Calculated properties

| compound | symmetry | case | method | remark | ΔE_sub [eV] |
|---|---|---|---|---|---|
| Ga7AlP2As6 | R3m | Ge-on-Ga substitution (site 6 of 7), sublattice concentration 1/21 | PBEsol+D3(BJ) | doubtful: it includes the strain energy of another functional's geometry | 1.39 |
| MoCr2 | Fd-3m | vanadium-on-Cr substitution, sublattice concentration 1/16 | PET-OMat-S (machine-learned potential) | - | -0.13 |
| LaCuCdAs2 | P3m1 | Zn-on-Cu substitution, sublattice concentration 1/6 | PBEsol | - | 0.09 |
| Ge2BiSb3Te8 | Cm | Pb-on-Sb substitution (site 2 of 3), sublattice concentration 1/9 | LDA | doubtful: it includes the strain energy of another functional's geometry | -0.41 |
| MoSi2-type Au2Al | I4/mmm | Sn substituting for Al, 1 in 16 | PBEsol | - | 1.15 |
| InGa6As7 | R3 | Bi-on-As substitution (site 2 of 3), sublattice concentration 1/14 | r²SCAN | - | 1.30 |
| In4BiTe2 | I4_1/amd | P-on-Te substitution, sublattice concentration 1/8 | HSE06 | doubtful: it includes the strain energy of another functional's geometry | 0.78 |
| 1T-zirconium ditelluride | P-3m1 | Hf-on-Zr substitution, sublattice concentration 1/9 | OFR2 | doubtful: it includes the strain energy of another functional's geometry | 0.22 |
| wolframite-type ScNbO4 | P2/c | Ru substituting for Sc, 1 in 4 | r2SCAN+D3(BJ) | - | 8.08 |
| Ti5Se4 | I4/m | Zr-on-Ti substitution (7-fold site), sublattice concentration 1/15 | OFR2 | doubtful: it includes the strain energy of another functional's geometry | -0.01 |
| Zr3MoRu2Si3 | Cm | Hf substituting for Zr (site 1 of 2), 1 in 9 | PBEsol | - | 0.05 |
| Co3Si2 | P-3m1 | Sb substituting for Si, 1 in 12 | r2SCAN+SOC | - | 2.52 |
| HfFeAl5 | P4/mmm | Zn-on-Fe substitution, sublattice concentration 1/4 | MACE-MPA-0 (machine-learned potential) | - | 2.01 |
| In7GaAs5Sb3 | Pm | S-on-As substitution (site 4 of 5), sublattice concentration 1/10 | PET-MAD-S 1.6 (machine-learned potential) | - | -0.27 |
| InAl5N3As3 | Cm | P-on-As substitution (site 2 of 3), sublattice concentration 1/9 | HSE06 | doubtful: it includes the strain energy of another functional's geometry | -0.45 |
| Cr4GeC2P | P-6m2 | As substituting for P, 1 in 4 | r²SCAN | - | 0.84 |
| Ga4As3Sb | Cm | Bi-on-Sb substitution (site 2 of 2), sublattice concentration 1/6 | LDA | doubtful: it includes the strain energy of another functional's geometry | 0.50 |
| WCrFeAl | F-43m | Si substituting for Al, 1 in 8 | PET-OMat-S (machine-learned potential) | - | -0.28 |
| Hg3ZnSe2Te2 | Pm | I-on-Te substitution (next to 4 Hg), sublattice concentration 1/8 | PET-MAD-S 1.6 (machine-learned potential) | - | -0.43 |
| Pd5SnP | P4/mmm | Ge-on-Sn substitution, sublattice concentration 1/4 | HSE06 | - | 0.73 |
| Heusler TiCo2Al | Fm-3m | Ir substituting for Co, 1 in 16 | rMS-RPBEl | doubtful: it includes the strain energy of another functional's geometry | -0.83 |
| TaWS3Se | - | P-on-S substitution (site 1 of 3) in a sheet, sublattice concentration 1/18 | r2SCAN+SOC | doubtful: it includes the strain energy of another functional's geometry | 1.93 |
| hafnium tritelluride (HfTe3) | P2_1/m | S-on-Te substitution (site 1 of 3), sublattice concentration 1/24 | rVV10 | - | -0.84 |
| r-TiAl2 | - | Mg-on-Al substitution (next to 8 Al and 4 Ti), sublattice concentration 1/16 | LDA | doubtful: it includes the strain energy of another functional's geometry | 1.06 |